| crystal | space group | theory | average electron effective mass [m_0] |
|---|---|---|---|
| Am4O14TiZr3 | R-3m, #166 | r2SCAN meta-GGA | 10.00 |
| BaKNpO4 | I4mm, #107 | r2SCAN meta-GGA | 3.60 |
| C28H26Cu2N6S4 | P-1, #2 | r²SCAN+rVV10 | 13.00 |
| C16H18ClNO2 | P21, #4 | r²SCAN+rVV10 | 5.30 |
| Na2S4O6·2H2O | C2, #5 | r2SCAN meta-GGA | 1.50 |
| Ag2Cl6InLi | R3, #146 | r2SCAN meta-GGA | 0.47 |
| F6K2MoNa | Fm-3m, #225 | r²SCAN+U | 0.56 |
| Ge5SeTe4 | I4/mmm, #139 | HSE06 + spin-orbit coupling | 0.14 |
| DyNa3Tb2Te6 | C2/m, #12 | r²SCAN+rVV10 | 0.44 |
| C18H16BrNO4 | P21, #4 | r²SCAN+rVV10 | 12.00 |
| diammonium hexafluorotitanate | P-3m1, #164 | r²SCAN+rVV10 | 34.00 |
| Cl8Cu2Ga2Se7 | C2/c, #15 | r²SCAN+rVV10 | 3.50 |
| MoCl5 | P-1 | r²SCAN+U+rVV10 | 3.10 |
| arsenic dioxide | C2/c, #15 | r2SCAN meta-GGA | 1.00 |
| C7H10AgN3O3 | P-1, #2 | r²SCAN+rVV10 | 6.10 |
| MgPo2Zn | I-42d, #122 | r²SCAN+rVV10 | 0.07 |
| As2KNaPb2 | P3m1, #156 | r²SCAN+rVV10 | 0.27 |
| Ag2Al2TeS3 | C2 | r2SCAN meta-GGA | 0.24 |
| DyPS3Se | P-1, #2 | r²SCAN+rVV10 | 0.96 |
| BaSnSeS | P63mc | r²SCAN+rVV10 | 1.60 |
| O7Te2Zn2 | P1, #1 | r2SCAN meta-GGA | 1.10 |
| Bi2LiS6Ta | R3, #146 | r2SCAN meta-GGA | 1.00 |
| Np2O2Se | P-3m1, #164 | r2SCAN meta-GGA | 1.50 |
| InRbTe2 | I4/mcm, #140 | r²SCAN+rVV10 | 0.32 |
| O9Ta2Zn4 | Pbcn, #60 | r2SCAN meta-GGA | 0.60 |
| BaCuF5 | Imma, #74 | r2SCAN meta-GGA | 5.10 |
| F6InKSi | P312, #149 | r2SCAN meta-GGA | 0.82 |
| C6H8AgBF4N4 | P-1 | r²SCAN+rVV10 | 2.40 |
| zinc nitride fluoride | Pna21, #33 | r2SCAN meta-GGA | 0.38 |
| Rb2NbSBr5 | I4mm | r²SCAN+rVV10 | 1.50 |
| PuS3Tl2 | P21/m, #11 | r²SCAN+rVV10 | 12.00 |
| BH5K2 | Imm2, #44 | r2SCAN meta-GGA | 0.96 |